IrV2NbO8 (space group C2/m) | PBE | average nearest-neighbor distance at the 6-coordinate Ir site 2.044 Å